DFT results

| Compound | Symmetry | Case | Functional | Remark | Result |
|---|---|---|---|---|---|
| non-crystalline In-Zn oxide of metal composition In:Zn = 1:5 | - | Zn atom (with a share of the trapped electrons; neighbours O at 2.01, 2.08 and 2.15 Å; nearest metal In at 2.61 Å; 5.16 Å from the defect) at interstitial H (charge -1; as a hydroxyl; nearest metals Zn at 2.3 Å, Zn at 2.5 Å, Zn at 2.5 Å, Zn at 2.5 Å and In at 2.8 Å) | HSE06 on r2SCAN geometries | such values missed their lab check; a learned potential made the glass; it may ionize in a larger cell; metals trap two of the electrons, and in HSE06 such forms are almost never as stable as charge +1; includes a lasting rearrangement of the glass | quadrupole coupling C_Q of ⁶⁷Zn -15.8 MHz; field-gradient asymmetry η 0.15 |
| amorphous Si3N4 with 4.3 NH2 and 4.3 NH per nm² | - | etch step (*N)SiF3 + HCl(g) → *NH + SiClF3(g) (HCl breaking the last Si-N back bond; once the site has reacted with 2 HF), at the Si that starts bonded to F at 1.57, F at 1.58, F at 1.59 and N at 1.68 Å, whose 1.68 Å bond breaks, 1.16 nm² cell | r2SCAN+rVV10 | one patch of a glass that a learned potential made; one site of one small amorphous model; the reference surface relaxed to a lower form; the surface is metastable, as it has a lower form | zero-point correction to the transition-state energy (relative to the separated reactants) -0.02 eV |
| cubic copper | No. 225 | Zr_Cu–F_Cu defect pair, separated by 2.05 Å, their lattice sites by 2.53 Å, 4 host atoms adjacent to both, 108-site supercell | r2SCAN meta-GGA | this method missed its lab check on indium's pairs in Cu and Ag; the interaction reaches far, so further shells and periodic images may matter | binding energy (positive if they attract) 0.987 eV |
| the reaction Ti(CH3CH(CH2)O)* → Ti* + CH3CH(CH2)O* on Si/Ti-terminated C54-TiSi2(131) (axes a < b < c) | - | - | r2SCAN+rVV10//rev-vdW-DF2 | this method puts whole depositions too far uphill | reaction energy (each species adsorbed separately) 0.52 eV |
| the gas-phase protolysis Nb(NH2)F4 + NH3 → Nb(NH2)2F3 + HF | - | - | transition-state theory with Eckart tunneling on r2SCAN-D4//ωB97X-D3(BJ) | the same calculation in ωB97M-V missed its lab check on rates | log10 of the rate constant in cm³ molecule⁻¹ s⁻¹ (100 °C, high-pressure limit) -22.0; log10 of the rate constant in cm³ molecule⁻¹ s⁻¹ (200 °C, high-pressure limit) -20.1; log10 of the rate constant in cm³ molecule⁻¹ s⁻¹ (300 °C, high-pressure limit) -18.8; log10 of the rate constant in cm³ molecule⁻¹ s⁻¹ (400 °C, high-pressure limit) -17.9 |
| Si3H8* dissociation to SiH3SiHSiH3* + H* on the (110) face of Si-terminated Mo3Si carrying 3.0 CO per nm² | - | surface cell area 1.35 nm² | harmonic transition-state theory on RPBE//rev-vdW-DF2 | an adsorbate has partly split | log10 of the backward rate constant in s⁻¹ (300 °C, per site at unit coverages) 5.6 |
| first transition state for Ti–O bond cleavage in Ti(OH)F2-OTi(OH)3 (TiO2 cluster model) by HCl in water | - | 3 further explicit waters, etchant at 1 mol/L, its parts already together, a path on which the metal first binds the new group; at this point: Ti-Cl forms | B3LYP-D4/C-PCM | the vibrations don't confirm a saddle | Ti-O distance (bond to the leaving group) 2.046 Å; magnitude of the imaginary frequency 21 cm-1; Ti-Cl distance (forming bond) 3.339 Å; angle between the forming bond and the bond to the leaving group 62 degrees |
| non-crystalline Ga-Zn oxide of metal composition Ga:Zn = 1:2 | - | O atom (bonded to 2 Ga and 1 Zn; 3.29 Å from the defect) at interstitial H (charge +1; as a hydroxyl; nearest metals Ga at 2.5 Å, Zn at 2.5 Å, Zn at 2.8 Å, Ga at 3.0 Å and Zn at 3.3 Å) | HSE06 on r2SCAN geometries | such values missed their lab check; a learned potential made the glass; includes a lasting rearrangement of the glass | quadrupole coupling C_Q of ¹⁷O 5.20 MHz |